Calculated properties

## AgGe4Pt2 (space group C2/m, #12)
r2SCAN meta-GGA results
unscreened free-carrier plasma energy ħω_p: 5.39 eV
lowest of the three principal unscreened plasma energies: 3.87 eV
ħω of the lowest plasmon: 16.41 eV
plasmonic quality factor −ε1/ε2 at 633 nm: 0.56
solar absorptivity of the opaque material: 35 %
VLT (10 nm film): 30 %

## Ge2In3IrY3 (space group P-62m, #189)
r2SCAN meta-GGA results
unscreened free-carrier plasma energy ħω_p: 2.87 eV
lowest of the three principal unscreened plasma energies: 2.69 eV
ħω of the lowest plasmon: 13.90 eV
solar absorptivity of the opaque material: 51 %
VLT (10 nm film): 20 %
hyperbolic bandwidth: 0.00 eV